First-principles data

We ran r2SCAN+rVV10 on a loss peak (mostly the N-H stretch of weakly hydrogen-bonded NH bonded to two Si) in the infrared difference spectrum (after less before, reacting groups only, field normal to the surface, 20 cm-1 line width) of the step N-H* + Si(nPr)Cl3 → N-Si(nPr)Cl2* + HCl on β-Si3N4(0001) covered with NH2 (6.0 nm⁻²) and NH (6.0 nm⁻²) (cell area 1.5 nm²) (remark: not checked against measurements; the product may have lower forms) and found that its lost infrared intensity, normalised to one cell and quoted for a single line of matching height is 22 km/mol.

We ran r2SCAN+rVV10 on a loss peak (mostly the C-H stretch of CH2 bonded to C and three Ru; the lower in wavenumber of 2 such) in the infrared difference spectrum (after less before, reacting groups only, field normal to the surface, 20 cm-1 line width) of the step Et* + H* → C2H6 (earlier: C2H6 dissociates at a bond to H) on adsorbate-free Ru(0001) (cell area 1.0 nm²) (remark: not checked against measurements; the product may have lower forms) and found that its lost infrared intensity, normalised to one cell and quoted for a single line of matching height is 4.0 km/mol.

When a loss peak (mostly the O-H stretch of OH bonded to Si; the lower in wavenumber of 2 such) in the infrared difference spectrum (after less before, reacting groups only, field normal to the surface, 20 cm-1 line width) of the step O-H* + SiH2I2 → O-SiH2I* + HI on amorphous SiO2 with 4.1 OH per nm² (1.5 nm² cell) is calculated with r2SCAN+rVV10 (remark: not checked against measurements; one small patch, and a learned potential made the glass; the product may have lower forms), the lost infrared intensity, normalised to one cell and quoted for a single line of matching height is 5.3 km/mol.

When a loss peak (mostly the O-H stretch of hydrogen-bonded OH bonded to two Hf) in the infrared difference spectrum (after less before, reacting groups only, field normal to the surface, 20 cm-1 line width) of the step O-H* + O-HfCl3* → (O)2HfCl2* + HCl (earlier: HfCl4 binds at O-H and loses Cl as HCl) on hydroxylated monoclinic HfO2(-111), with 2.3 terminal OH and 2.3 bridging OH per nm² (1.3 nm² cell) is calculated with r2SCAN+rVV10 (remark: not checked against measurements; the product may have lower forms), the lost infrared intensity, normalised to one cell and quoted for a single line of matching height is 28 km/mol.

We ran r2SCAN+rVV10 on a loss peak (mostly the antisymmetric deformation of CH3 bonded to Si) in the infrared difference spectrum (after less before, reacting groups only, field normal to the surface, 20 cm-1 line width) of the step SiH2CH3* → SiH* + CH4(g) (at two bonded surface atoms (Si-SiH2CH3 and Si-H)) on otherwise H-saturated Si(110) surface (cell area 1.3 nm²) (remark: not checked against measurements; this method's intensities are noisy on Si and Ge, and weak ones by twofold or more; the product may have lower forms) and found that its lost infrared intensity, normalised to one cell and quoted for a single line of matching height is 3.5 km/mol.

We ran r2SCAN+rVV10 on a loss peak (mostly the O-H stretch of OH bonded to two Al; the higher in wavenumber of 2 such) in the infrared difference spectrum (after less before, reacting groups only, field normal to the surface, 20 cm-1 line width) of the step O-H* + SiMe3Cl → O-SiMe3* + HCl on hydroxylated α-Al2O3(0001) surface with 15.3 bridging OH groups per nm² (cell area 1.4 nm²) (remark: not checked against measurements; the product may have lower forms) and found that its lost infrared intensity, normalised to one cell and quoted for a single line of matching height is 29 km/mol.